Calculated properties

the gas-phase reaction VCl3(NHtBu) → VCl3 + NHtBu was studied in a collision-limit estimate on ωB97M(2)//PBE0-D3(BJ) (remark: not checked against measurements), where its log10 of an upper bound on the high-pressure rate constant in s⁻¹ (200 °C) equals -15.0, its log10 of an upper bound on the high-pressure rate constant in s⁻¹ (300 °C) equals -8.9 and its log10 of an upper bound on the high-pressure rate constant in s⁻¹ (400 °C) equals -4.7. the gas-phase reaction IrCp(CO)(PF3) → IrCp(PF3) + CO was studied in a collision-limit estimate on ωB97M-V//PBE0-D3(BJ) (remark: not checked against measurements), where its log10 of an upper bound on the high-pressure rate constant in s⁻¹ (200 °C) equals -12.2, its log10 of an upper bound on the high-pressure rate constant in s⁻¹ (300 °C) equals -6.8 and its log10 of an upper bound on the high-pressure rate constant in s⁻¹ (400 °C) equals -3.1.